Simulation summary

[DFT (PBEsol)] SnO2 (rutile) (101)[010] STGB (remark: from thin grains and few k-points, so it can be tenths of an eV off): highest occupied level relative to the bulk valence band maximum = -0.07 eV, lowest empty level relative to the bulk conduction band minimum = -0.03 eV
[r2SCAN meta-GGA] non-crystalline Ga-Zn oxide of metal composition Ga:Zn = 1:2, O atom (bonded to 2 Ga and 1 Zn; 3.85 Å from the defect) at an O vacancy (charge 0; the missing O was bonded to 1 Ga and 2 Zn; nearest metals Zn at 1.4 Å, Ga at 1.5 Å, Zn at 2.2 Å, Ga at 3.2 Å and Ga at 3.5 Å) (remark: such values missed their lab check; a learned potential made the glass): quadrupole coupling C_Q of ¹⁷O = 5.54 MHz, field-gradient asymmetry η = 0.51
[r2SCAN+rVV10] initially bare Al(110), after adsorbing 26.7 O per nm², 0.90 nm² cell (remark: a rebuilt layer, which a real surface needn't reach): number of broken back bonds in the cell = 60
[TASK] In on Si's site near the interface of SiO2 on Si(001), 3.6 Å on the silicon side of interface no. 1 (remark: one site in one model; shallow levels aren't counted): stable charge with the Fermi level at the VBM of Si = 0.00 e, stable charge with the Fermi level at the CBM of Si = -1 e
[r2SCAN+rVV10//rev-vdW-DF2] reaction tmeda* → CH3N(CH3)CH2CHN(CH3)CH3* + H* on Ni-terminated δ-Ni2Si(100) (axes b < a < c), tmeda: tetramethylethylenediamine (remark: the same calculation in rev-vdW-DF2 missed its lab check): activation barrier from the adsorbed reactant = 1.16 eV, energy of the transition state relative to the gas-phase reactant = -1.65 eV
[HSE06 hybrid DFT] zinc blende Si0.5Ge0.5, Sb-on-Si substitution (Sb(Si)), ordered alloy, lowest-energy configuration for each charge state (remark: not checked against measurements): change in formation energy at a hydrostatic volume change of -1.5% (charge +1, Fermi level at the valence band top) = 109 meV, change in formation energy at a hydrostatic volume change of +1.5% (charge +1, Fermi level at the valence band top) = -105 meV, change in formation energy at -2% biaxial strain in the (001) plane (charge +1, Fermi level at the valence band top) = 286 meV, change in formation energy at +2% biaxial strain in the (001) plane (charge +1, Fermi level at the valence band top) = -9 meV, change in formation energy at -1% strain under uniaxial stress along [110] (charge +1, Fermi level at the valence band top) = 116 meV, change in formation energy at +1% strain under uniaxial stress along [110] (charge +1, Fermi level at the valence band top) = -3 meV
[r2SCAN+rVV10] Si(100)-(2×1), with one H on each dimer atom, etch step (*Si)2(*SiH)Si(OCH3) + HF(g) → (*Si)2SiF(OCH3) + *SiH2 (HF breaking the Si-Si dimer bond), 1.18 nm² cell: Si-F distance at the transition state (a bond that the reaction forms) = 2.12 Å, Si-H distance at the transition state (a bond that the reaction forms) = 1.84 Å, F-H distance at the transition state (a bond that the reaction breaks) = 1.11 Å, Si-Si distance at the transition state (a bond that the reaction breaks) = 3.09 Å, lower bound on the transition state's imaginary frequency = 603 cm-1
[r2SCAN meta-GGA] non-crystalline In-Ga oxide of metal composition In:Ga = 3:1, O atom (bonded to 3 In and 1 Ga; 3.57 Å from the defect) at interstitial H (charge +1; as a hydroxyl; nearest metals In at 2.6 Å, In at 2.7 Å, In at 2.8 Å, Ga at 2.9 Å and In at 3.5 Å) (remark: not checked against measurements; a learned potential made the glass; without the cell's charged background, about 0.2 eV higher per unit of positive charge; with the core hole its sign may differ): initial-state O 1s binding-energy shift (relative to its element's mean in the defect-free film) = 0.66 eV, initial-state O 1s binding-energy shift (relative to the same atom without the defect) = 0.24 eV